DFT (r2SCAN) run on ScAl (Pm-3m), Y migration by the vacancy mechanism, on Sc's site, paired with a vacancy of Sc (remark: this method missed its lab check; the whole cell distorts, so it may depend on the cell's size; an upper bound) finished: Q at fixed vacancy concentration = 1.56 eV
DFT (r2SCAN) run on trimolybdenum silicide (No. 223), Na in an interstitial position finished: q_Bader(Na) = 0.66 e, magnetic moment on the Na atom = 0 Bohr magnetons, relaxation volume ΔV_rel = 20.1 Å^3, nearest Na–Mo separation = 2.23 angstrom, nearest Na–Si separation = 2.41 angstrom
DFT (r2SCAN) run on C_O + F near the interface of amorphous SiO2 on amorphous InGaZnO4, 1.7 Å into the amorphous InGaZnO4 from interface 1 (remark: one site in one model; a metastable level in HSE06; the glass itself may hold the carrier; includes a wider rearrangement of the stack; the same calculation in HSE06 missed its lab check) finished: +2/+1 CTL referenced to the VBM of amorphous InGaZnO4 = 1.17 eV
harmonic transition-state theory on RPBE//rev-vdW-DF2 run on the reaction Hf(CH3)2Cp2* → Hf(CH2)(CH3)Cp2* + H* on Hf/N-terminated HfN(100) (remark: the barrier may be too low, as DFT didn't follow the whole path) finished: log10(k_rev/s⁻¹) at 300 °C, per site at unit coverages = -3.0, log10 of the reaction probability per gas-surface collision at 300 °C = -18.7
DFT (r2SCAN) run on heavily manganese-doped ZnO (P63mc, 2.78% of the zinc replaced, 1.2×10²¹ dopant atoms/cm³), periodic array of neutral dopants, at the undoped r2SCAN lattice, no spin-orbit coupling (remark: not checked against measurements) finished: atom-projected weight of Mn at the conduction band edge E_C = 1.2 %, conduction-band-edge spin splitting ΔE_c (minority − majority) = 0.038 eV
DFT (r2SCAN) run on an N vacancy near the interface of SiO2 on GaN(1-100), 4.4 Å into the GaN from interface 1, at a site bonded to 4 Ga, Fermi level at the VBM of GaN, against N2 molecules (remark: one site in one model; not checked against measurements) finished: formation energy, charge state +3 = 2.13 eV, formation energy, charge state +2 = 2.00 eV, formation energy, charge state +1 = 1.86 eV, formation energy, charge state 0 = 4.14 eV, formation energy, charge state -1 = 6.65 eV
harmonic transition-state theory on r²SCAN+rVV10//rev-vdW-DF2 run on reaction Ta(Cp)* → Ta(cyclo[CCHCHCHCH])* + H* on Si-terminated TaSi2(10-12) precovered with 11.8 Si per nm², 1.53 nm² cell (remark: the same calculation in rev-vdW-DF2 missed its lab check on clean surfaces' barriers) finished: log10 of the forward rate constant in s⁻¹ at 200 °C = -9.1, log10 of the forward rate constant in s⁻¹ at 300 °C = -5.2, log10 of the forward rate constant in s⁻¹ at 400 °C = -2.5, log10(k_rev/s⁻¹) at 300 °C, per site at unit coverages = -4.3
r²SCAN+rVV10 run on LaF3(0001), ligand transfer F* + Zn(C2H5)2 → C2H5* + ZnF(C2H5), which hands C2H5 to a top La atom (originally bonded to 9 F), 1.33 nm² cell finished: C-La separation at the saddle point (bond formed in the reaction) = 2.60 angstrom, Zn-F separation at the saddle point (bond formed in the reaction) = 1.88 angstrom, Zn-C separation at the saddle point (bond broken in the reaction) = 2.96 angstrom, lower bound on the imaginary frequency of the transition state = 57 cm^-1
HSE06 ΔSCF run on a-Al2O3-coated a-InGaZn4O7, In atom (bonded to 5 O at 2.05 to 2.15 Å; 2.3 Å from the defect's centre; 2.1 Å into the amorphous InGaZn4O7 from the interface) at an O vacancy (charge +2; 1.4 Å into the amorphous InGaZn4O7 from the interface) in a stack (remark: atoms' shifts narrowly missed their lab check; one small model of the interface) finished: defect-induced shift in the In 3d binding energy of the same atom = 0.73 eV
PBE0-D3(BJ) on r²SCAN+rVV10 geometries run on As2Se3 (amorphous), one CH4 molecule (remark: not checked against measurements; a learned potential made the glass; in some cells one of the path's saddles is unconfirmed, so the barrier may be too low, or a lower path may be missing) finished: median permeation activation energy E_P (5 cells, maximum along the most favorable pathway through the glass, measured from the free gas) = 0.87 eV, diffusion energy barrier ΔE_diff (top of the easiest pathway through the glass, with the lowest-energy site as zero), median value for 5 cells = 1.08 eV
RPBE ΔSCF on r²SCAN+rVV10 geometries run on uncovered (110) face of tungsten, surface W atom (bonded to H and 10 W, and to C of the adsorbate; level with the adsorbate-free surface's top heavy atom; one of 4 alike) beside the adsorbed product of the step ZnEt* → Zn* + Et* (earlier: ZnEt2 dissociates at its bond to Et), coverage 0.88 per nm² (remark: its lab check passed, but had no case like this; the product may have lower forms) finished: W 4f7/2 core-level binding energy relative to E_F (calibrated against one experimental peak) = 31.23 eV, W 4f7/2 BE shift from the substrate signal = -0.16 eV
r²SCAN+rVV10//rev-vdW-DF2 run on reaction Ru(chd)(CO)3* → Ru(cyclo[CH2CHCHCHCHCH])(CO)3* + H* on Al-terminated RuAl(100) precovered with 16.1 H per nm², 1.61 nm² cell, chd: 1,3-cyclohexadiene (remark: the same calculation in rev-vdW-DF2 missed its lab check on clean surfaces' barriers; any barrier to entering the layer is left out) finished: TS energy vs. gas-phase reactant = -1.08 eV
r²SCAN-D4//ωB97X-D3(BJ) run on gas-phase ligand exchange MoH2(EtCp)2 + AlCl3 → MoH(EtCp)2Cl + AlHCl2 (remark: not checked against measurements) finished: heat of reaction ΔH at 298 K = 81.7 kJ mol⁻¹
r²SCAN+rVV10 run on Ta_1 on Al(100) (remark: this method missed its lab check on barriers; a lower site may have been missed; the adatom is metastable, as it's lower once it enters or rearranges the surface) finished: exchange-mechanism migration barrier of the adatom at the surface = 0.150 eV
BEEF-vdW on rev-vdW-DF2 geometries run on bare Au(111), ordered monolayer of the phosphonic acid C11H25O4P (R-PO(OH)2 → RPO3H* + ½ H2, R = 11-hydroxyundecyl) (remark: this kind of calculation missed its lab check; without the herringbone reconstruction) finished: most stable coverage by energy per molecule (among 3.43, 3.92 and 4.58) = 3.43 molecules/nm²
DD-r²SCAN run on 4H-silicon carbide, Ga incorporated on the Si sublattice adjacent to interstitial C, in its lowest form at each charge (remark: not checked against measurements) finished: lowest eigenvalue of the elastic dipole tensor in charge state -1, with the Fermi level at the VBM (positive for lattice expansion) = 13.4 eV, middle principal elastic dipole moment at charge -1, Fermi level at VBM (sign convention: positive expands the crystal) = 22.1 eV, elastic dipole tensor, max. principal value (q = -1, E_F at VBM, > 0 for expansion) = 31.1 eV
r²SCAN ΔSCF on r²SCAN+rVV10 geometries run on bare cubic TaN(100), distorted, Hf atom (bonded to 4 I, and to N of the surface) of intact adsorbed HfI4, coverage 0.65 per nm² (remark: not checked against measurements; the thin slab distorts; the surface is metastable, as it has a lower form; the slab is probably too thin, so it may be 0.4 eV off; less sure for a transition metal in a compound) finished: XPS chemical shift of Hf 4f7/2 vs. Hf bonded to 4 I in HfI4(g) (adsorbate-free surface work function added) = -4.59 eV, hafnium 4f7/2 chemical shift (initial-state part, relative to hafnium bonded to 4 I in HfI4 vapour, after adding the work function of the surface without adsorbates) = -2.01 eV, final-state (FS) term of the Hf 4f7/2 CLS (ref. Hf bound to 4 I in HfI4 gas, adsorbate-free surface WF added) = -2.58 eV
HSE06 on r²SCAN geometries run on amorphous mixed oxide of indium, gallium and zinc in the atomic proportions 10:1:1, O atom (bonded to 2 In and 1 Ga; to 3 In and 1 Ga without the defect; 3.86 Å from the defect) at an O vacancy (charge 0; the missing O was bonded to 4 In; nearest metals In at 1.5 Å, In at 1.9 Å, In at 2.4 Å, In at 2.6 Å and In at 3.7 Å) (remark: such values missed their lab check; a learned potential made the glass; includes a lasting rearrangement of the glass) finished: ¹⁷O NMR quadrupolar coupling parameter C_Q = 5.52 MHz
hybrid DFT (HSE06) run on wurtzite AlN (P63mc), S on N's site next to Sc on Al's site, in its lowest form at each charge (remark: not checked against measurements) finished: lowest principal value of the force dipole tensor at defect charge q = 0 (positive when it dilates the crystal) = 22.2 eV, middle principal value of the elastic dipole tensor P_ij at q = 0 (positive = expands the crystal) = 27.2 eV, maximum eigenvalue of the elastic dipole tensor P_ij for q = 0 (positive = expansive) = 30.1 eV
DD-PBE0 on HSE06 geometries run on MgO (Fm-3m), N on O's site next to Na on Mg's site, charge +1, spin 1/2, about Cs symmetry (remark: this charge is never the stable one) finished: total magnesium spin population = 0.04 electrons, total nitrogen spin population = 0.76 electrons, total sodium spin population = 0.00 electrons, total oxygen spin population = 0.20 electrons
DFT (r2SCAN) run on zirconium silicate (No. 141), missing O atom adjacent to a missing O atom, charge -2 (remark: such values missed their lab check, which had only other elements) finished: initial-state chemical shift of the zirconium 3d binding energy for one atom 1.3 Å from the centre of the defect, referenced to the perfect lattice = -2.21 eV, initial-state chemical shift of the zirconium 3d binding energy for one atom 2.9 Å from the centre of the defect, referenced to the perfect lattice = -0.56 eV, initial-state chemical shift of the zirconium 3d binding energy for one atom 3.5 Å from the centre of the defect, referenced to the perfect lattice = -1.41 eV
r²SCAN ΔSCF on r²SCAN+rVV10 geometries run on fluorinated m-HfO2(001) with 7.6 bridging F/nm², surface Hf atom (bonded to 5 O and 2 F, and to N of the adsorbate; 1.3 Å below the adsorbate-free surface's top heavy atom) beside intact adsorbed N2H4, coverage 0.95 per nm² (remark: its lab check passed, but had no case like this; one of several forms of this termination; the surface is metastable, as it has a lower form; its calibration, in a metal, may not carry over; less sure for a transition metal in a compound) finished: Hf 4f7/2 core ionization energy (relative to the vacuum level of the surface with no adsorbate, calibrated using one experimental peak) = 22.97 eV
LAK on r²SCAN geometries run on CdTe (F-43m) with In on 6.25% of the Cd sites (9.0×10²⁰ cm⁻³), periodic array of neutral dopants, at the undoped r2SCAN+rVV10 lattice, no spin-orbit coupling (remark: not checked against measurements; its carriers are neither clearly free nor bound) finished: doping-induced valence band edge shift (aligned at the host cores) = -0.025 eV, Bloch character retained by the valence band edge = 99 %, indium character of the valence band edge = 0.5 %, VBM spin splitting (minority − majority) = 0.020 eV
PBE0-D3(BJ)/SMD//B3LYP-D4 with 12 explicit outer waters run on formation of the [Au(NO3)(OH)]⁻ anion by H⁺ release from aqueous [Au(NO3)(H2O)], ligand, in any protonation state: nitrate (remark: the same calculation in ωB97M-V/SMD missed its lab check; the method's mean absolute error on like measurements is 2.2 log units) finished: dissociation constant (pKa, 25 °C) = 4.8